First-principles data

BiSbP2Te6 (No. 8) was studied in HSE06+D3(BJ) (remark: doubtful: it includes the strain energy of another functional's geometry), where its alloy formation enthalpy from the C2/m parent compounds SbPTe3 and BiPTe3 equals 0.869 meV per atom.